hexagonal gallium nitride, Zn_Ga–F_N pair, in its lowest form at each charge by HSE (remark: a charge isn't stable at this strain; not checked against measurements) -> change in formation energy at a hydrostatic volume change of +1.5% (charge -1, Fermi level at the valence band top) -127 meV, change in formation energy at +2% biaxial strain in the (001) plane (charge -1, Fermi level at the valence band top) -259 meV
monoclinic HfO2 (space group P21/c), Ca on Hf's site next to Ta on Hf's site, in its lowest form at each charge by HSE (remark: the pair may not be bound; the supercell may bias an open shell's anisotropy; not checked against measurements) -> change in formation energy at a hydrostatic volume change of +1.5% (charge -3, Fermi level at the valence band top) -188 meV, change in formation energy at -2% biaxial strain in the (001) plane (charge -3, Fermi level at the valence band top) 546 meV, change in formation energy at +2% biaxial strain in the (001) plane (charge -3, Fermi level at the valence band top) -487 meV, change in formation energy at -1% strain under uniaxial stress along [100] (charge -3, Fermi level at the valence band top) 176 meV, change in formation energy at +1% strain under uniaxial stress along [100] (charge -3, Fermi level at the valence band top) -176 meV